Calculated properties

α-cristobalite SiO2(101) with 4.9 single silanols per nm², N atom (in a molecule with no bond to the surface; bonded to 2 C; accepting an H bond from O) of intact adsorbed 1,2,4-triazole, coverage 0.61 per nm² by PBEsol ΔSCF on r2SCAN+rVV10 geometries (remark: not checked against measurements) → core-level N 1s binding-energy shift (relative to N bonded to 2 C in gaseous triazole) 0.42 eV
a shorted capacitor of polar (Pca21) Hf0.5Zr0.5O2 (001) between W(110) electrodes, 8 cation planes thick, ordered alloy, bcc W strained to fit the film, abrupt single-domain model, polarization counted from cubic fluorite, with 1/6 O removed for each outermost cation at its top interface, polarized toward the top interface, planes counted from the interface that the polarization points away from by r2SCAN+rVV10 (remark: not checked against measurements) → avg. cation Bader charge, cation plane no. 1 2.45 e, avg. cation Bader charge, cation plane no. 2 2.67 e, avg. cation Bader charge, cation plane no. 3 2.67 e, avg. cation Bader charge, cation plane no. 4 2.67 e, avg. cation Bader charge, cation plane no. 5 2.67 e, avg. cation Bader charge, cation plane no. 6 2.67 e
gas-phase reaction BiH2(NEtMe) → BiH + HNEtMe by CCSD(T)//PBE0-D3(BJ) (remark: not checked against measurements; spin-orbit coupling is treated only roughly) → heat of reaction at 298 K (ΔH, negative if exothermic) -18.8 kJ mol⁻¹
amorphous Si36N22C28H54 (SiCN:H, [H] = 39 at.%), reaction Si-CH3 + HBr → Si-Br + CH4 of one molecule with one Si-CH3 bond, mean value for 3 representative bonds by PBE0-D3(BJ) on r2SCAN+rVV10 geometries (remark: the same calculation in r2SCAN+rVV10 missed its lab check on reaction energies; the glass is a bond-switching model) → ΔE_rxn (vs. free molecule + empty glass, by-product removed to the gas phase, negative = favourable) -1.24 eV
amorphous oxide of In and Zn in the atomic ratio 1:3, In atom (bonded to 5 O; to 6 O without the defect; 2.44 Å from the defect) at an O vacancy holding two H (charge +2; as one H on metal and a hydroxyl; the missing O was bonded to 1 In and 3 Zn; nearest metals Zn at 2.0 Å, Zn at 2.3 Å, Zn at 2.4 Å, In at 2.4 Å and Zn at 3.2 Å) by LAK on r2SCAN geometries (remark: such values missed their lab check, which had only other elements; a learned potential made the glass) → QCC C_Q for In-115 267 MHz
the gas-phase dissociation CF2Br2 → CFBr2 + F by ωB97M-V//ωB97X-D3(BJ) (remark: not checked against measurements) → 0 K bond dissociation energy 4.90 eV
OsAl (Pm-3m), interstitial Cl, under 1 bar of Cl2, if no compound forms by RPBE on rescaled r2SCAN geometries (remark: not checked against measurements) → log₁₀ solubility of Cl (Cl/host atomic ratio) at 100 °C -88.8, log₁₀ solubility of Cl (Cl/host atomic ratio) at 400 °C -51.4, log₁₀ solubility of Cl (Cl/host atomic ratio) at 800 °C -34.0
Si(100)-(2×1), with one NH2 and one H on each dimer, and every NH2 on the same side of the row, etch step (*Si)2(*SiH)Si(NH2) + HF(g) + H2O(g) → (*Si)(*SiH)SiF(NH2) + *SiH + H2O(g) (HF breaking the Si-Si back bond, with H2O as the proton's relay), 1.18 nm² cell by RPBE//r2SCAN+rVV10 (remark: not checked against measurements) → E_coads (both molecules before reaction, negative when bound) -0.59 eV, E(separated products) − E(separated reactants) -0.20 eV, ΔE_r for the most favorable site identified (isolated reactants → isolated products) -0.33 eV, relative energy of the adsorbed product state (separated reactants = 0) -0.17 eV
interstitial H in amorphous InGaZnO4 of low density (5.24 g/cm³), Fermi level at the conduction band minimum, against ½H2 by HSE06 (relaxed in HSE06) (remark: a learned potential made the glass; the activation energy is too high, to judge by measurements) → sample-to-sample σ of the lowest-site formation energy plus long-range migration barrier, q = +1 0.14 eV
bare RuAl(110) surface, surface Al atom (bonded to 6 Ru and 3 Al, and to C and Ru of the adsorbate; level with the adsorbate-free surface's top heavy atom) beside intact adsorbed tricarbonyl(1,3-cyclohexadiene)ruthenium, surface coverage 1.00 nm⁻² by r2SCAN on r2SCAN+rVV10 geometries → Bader charge on Al in the ground state 1.92 e, q_Bader(Al) with the core hole (hole charge included) 0.54 e
4H-SiC (000-1) surface with the remaining sites H-covered, reaction C2H4(g) → C2H4* (addition to dangling bonds; one C atom bonds to each site) at two neighbouring top atoms (bare C and bare C), 0.98 nm² slab cell by r2SCAN+rVV10 (remark: this method missed its lab check on barriers; a spin crossing wasn't calculated; a structure isn't fully relaxed; its electronic state is in doubt) → activation energy from the adsorbed state -0.01 eV, overall barrier height, largest energy difference between any state and a later, higher one -0.01 eV
gas-phase reaction Cd(NMe2)2 → CdH(NMe2) + MeN=CH2 by ωB97M(2)//PBE0-D3(BJ) (remark: not checked against measurements) → ΔH‡_298K for a single step 175.8 kJ mol⁻¹
near-interface Si dangling bond with two C and one N back-bonds at nitrided SiO2 on 4H-SiC(11-20), 0.6 Å into the 4H-SiC from interface 1, total charge 0, reaction: Si-F + H2O → Si-OH + HF by HISS (remark: one path at one site in one model; an end point may not be fully relaxed; the path dips below its start; the reactants have a lower arrangement; not checked against measurements) → energy of reaction (final minus initial state) 0.79 eV
a (100) superlattice of rutile TiO2 and SiO2, 7 and 1 cation planes in turn, stress-free, space group P2/m, the ideal rutile cell's axes by PBEsol (remark: not checked against measurements) → lattice constant a 4.566 angstrom, b lattice parameter 4.534 angstrom, length of lattice vector c 2.907 angstrom, V/f.u. 30.08 Å3, maximum deviation from 90° of the angles between lattice vectors 0.3 deg
hexagonal close-packed Ru, Cu on a lattice site (Cu_{Ru}) by r2SCAN (remark: the same calculation in PBEsol missed its lab check) → relaxation volume ΔV_rel -1.3 Å3, formation energy sensitivity to equibiaxial tensile strain in the (001) plane, ∂E_form/∂ε 49 meV/%, strain coefficient of the formation energy for uniaxial stress along [100], tension positive 18 meV/%
gas-phase reaction IrCp(CO)2 + NH3 → Ir(NH2)(CO)2 + CpH by transition-state theory on CCSD(T)//PBE0-D3(BJ) (remark: not checked against measurements; the saddle lies below the separated products; the barrier from the reactants' complex may be much higher) → lg(k′/s⁻¹) at 200 °C and 100 Pa coreactant partial pressure, pseudo-first-order -11.3, lg(k′/s⁻¹) at 300 °C and 100 Pa coreactant partial pressure, pseudo-first-order -9.0, lg(k′/s⁻¹) at 400 °C and 100 Pa coreactant partial pressure, pseudo-first-order -7.3
H2S on fluorinated wurtzite ZnO(0001) (5.6 bridging F/nm²), 0.92 intact molecules per nm² by rev-vdW-DF2//r2SCAN+rVV10 (remark: not checked against measurements; the slab has an unscreened polarization field; at best metastable, as a reacted form is lower in r2SCAN+rVV10) → ΔE_ads (negative means binding) -0.74 eV
bare silicon (001) wafer surface, 2×1 reconstructed, reaction SiHCl3(g) → SiCl3* + H* (dissociative adsorption) at the two atoms of one dimer (bare Ge and bare Ge), 2.36 nm² slab cell by r2SCAN+rVV10 → zero-point energy correction to the activation energy from the adsorbed state -0.05 eV, ΔZPE of the transition state relative to the separated reactants -0.04 eV, zero-point energy correction to the adsorption energy before reaction 0.01 eV, zero-point correction to ΔE_rxn, from the separated reactants to the product 0.00 eV
reaction HCl* + O* → OH* + Cl* on Si-terminated C49-TiSi2(021) (axes a < c < b) by rev-vdW-DF2 (remark: this method missed its lab check; the top lies below the separated reactants or products) → activation energy E_a (reference: reactants adsorbed separately) -0.03 eV
Na–Os pair (neutral atoms, isolated), zero of energy at infinitely separated atoms, lowest electronic state obtained by scalar-relativistic ωB97M-V (remark: not checked against measurements; lacks spin-orbit coupling, which matters here) → two-body interaction energy at 1.5 Å separation 11.33 eV, two-body interaction energy at 1.6 Å separation 7.824 eV, two-body interaction energy at 1.8 Å separation 3.150 eV, two-body interaction energy at 2 Å separation 0.855 eV, two-body interaction energy at 2.2 Å separation -0.292 eV, two-body interaction energy at 2.4 Å separation -0.823 eV
(0001)-oriented α-Al2O3 with a hydroxylated surface (15.3 bridging OH sites/nm²), band of the twist of SiH2 bonded to Cl and O (mixed with the bend of OH bonded to two Al; one mode per cell) at the reacting site after the step O-H* + SiH2Cl2 → O-SiH2Cl* + HCl, lateral cell size 1.4 nm² by r2SCAN+rVV10 (remark: such values missed their lab check in r2SCAN+rVV10; the product may have lower forms) → harm. freq. 833 cm^-1
a single Cu adatom on Cu(111) with Ag in a quarter of its top layer by transition-state theory on r2SCAN+rVV10 (remark: not checked against measurements; the added element's arrangement is assumed) → hopping rate per path in the easiest direction at 25 °C 27000 s⁻¹, hopping rate per path in the easiest direction at 100 °C 1.2e+06 s⁻¹, hopping rate per path in the easiest direction at 250 °C 8.4e+07 s⁻¹, hopping rate per path in the easiest direction at 400 °C 9e+08 s⁻¹
unsupported 6-cation-layer (100) slab cleaved from ferroelectric o-Hf0.5Zr0.5O2 (Pca21), unpassivated surfaces, +3% equibiaxial strain, polar direction c, Hf and Zr ordered in alternate layers by r2SCAN+rVV10 (remark: not checked against measurements; it may have no barrier to the lower form; only metastable) → specific surface energy (mean of both faces, relative to the equally strained crystal) 2.1 J m⁻², relative energy (unstrained monoclinic P21/c bulk taken as zero) 705.0 meV per cation, ΔE above the lowest-energy configuration found for the same film 148 meV per cation, E_vac at the face with positive polarisation charge referenced to E_vac at the face with negative polarisation charge 0.48 eV
a regular Si-O bond near the interface of amorphous HfO2 on amorphous SiO2, 1.3 Å into the amorphous SiO2 from interface 1, total charge 0, reaction: Si-O + H2O → Si-OH + H-O by r2SCAN+rVV10 (remark: one path at one site in one model; not checked against measurements) → E_a,fwd 3.51 eV, activation energy of the reverse reaction 0.96 eV, energy of reaction (final minus initial state) 2.55 eV
one Re atom on free-standing pristine monolayer 1H-MoTe2 by r2SCAN+rVV10 (remark: this method missed its lab check; a second code binds it more weakly) → binding energy at the global-minimum site with respect to the free atom, positive if bound 5.08 eV, transition-state energy for penetration relative to the free atom -1.47 eV
β-Si3N4(0001) with 6.0 OH and 6.0 NH per nm², carrying the product of O-H* + MoF6 → O-MoF5* + HF, H2 adsorbed, lateral cell area: 1.50 nm² by transition-state theory on optB88-vdW//r2SCAN+rVV10 (remark: not checked against measurements; the slab has a lower form) → log10(k_des/s⁻¹) for molecular desorption at 150 °C 12.8, log10(k_des/s⁻¹) for molecular desorption at 250 °C 12.8, log10(k_des/s⁻¹) for molecular desorption at 350 °C 12.8, log10(k_des/s⁻¹) for molecular desorption at 450 °C 12.7
the gas-phase reaction P(OtBu)3 → P(OH)(OtBu)2 + Me2C=CH2 by PBE0-D3(BJ) (remark: not checked against measurements) → ΔH‡_298K for a single step 201.8 kJ mol⁻¹, activation entropy ΔS‡ at T = 298 K and p = 1 bar for a single step 18 J/(mol K)
reaction MoCp2* + H* → Mo(Cp)* + CpH* on Mo(111) by harmonic transition-state theory on optB88-vdW//rev-vdW-DF2 (remark: the same calculation in rev-vdW-DF2 missed its lab check on barriers; the saddle is only one stage's, and another may be higher; DFT didn't follow the whole path) → log10 of the forward reaction rate per site in s⁻¹ at unit coverages and 200 °C -2.4, log10 of the forward reaction rate per site in s⁻¹ at unit coverages and 300 °C 0.3, log10 of the forward reaction rate per site in s⁻¹ at unit coverages and 400 °C 2.1, log10 k_b (s⁻¹ per site, unit coverages) at 300 °C 0.8
bare TiN(100) surface, Hf atom (in Cl3Hf; bonded to 3 Cl, and to N of the surface) of the adsorbed product of the step HfCl4 → HfCl3* + Cl*, surface coverage 0.86 nm⁻² by r2SCAN ΔSCF on r2SCAN+rVV10 geometries (remark: not checked against measurements; the program warned about the relaxation's electronic state; the product may have lower forms; less sure for a transition metal in a compound) → work-function-corrected Hf 4f7/2 binding energy shift vs. Hf with 4 bonded Cl neighbours in HfCl4 vapour (Φ of the adsorbate-free surface added) -5.63 eV, Hf 4f7/2 BE shift due to initial-state effects, relative to Hf with bonds to 4 Cl in HfCl4 vapor, with the adsorbate-free surface's WF added -2.18 eV, Hf 4f7/2 binding-energy shift due to final-state effects, relative to hafnium bonded to 4 chlorine atoms in gaseous HfCl4, after adding the work function of the surface without adsorbates -3.45 eV
gas-phase reaction SnCpMe3 → SnCpMe2 + Me by a collision-limit estimate on CCSD(T)//PBE0-D3(BJ) (remark: not checked against measurements) → log10(k∞,max/s⁻¹) at 200 °C -13.4, log10(k∞,max/s⁻¹) at 300 °C -7.8, log10(k∞,max/s⁻¹) at 400 °C -3.9
(110) facet of MgF2, ligand transfer F* + Si(CH3)4 → CH3* + SiF(CH3)3, which hands CH3 to a top Mg atom (originally bonded to 5 F), lateral cell area of 1.58 nm² by r2SCAN+rVV10 (remark: the ligand ends on another atom) → difference in zero-point vibrational energy between the separated products and the separated reactants -0.04 eV
H_i near the a-Al2O3/a-InGa3Zn2O8 interface, z = 1.9 Å into a-Al2O3 (z = 0 at interface 1), nearest bonded atoms 1 O at q = +1 and 1 Ga at q = -1, ε_F = ε_VBM of a-InGa3Zn2O8, μ set by molecular H2 by HISS (remark: one site in one model; the H stays a proton, with its electrons on the stack's own atoms; not checked against measurements) → ΔH_f (q = 0) 0.90 eV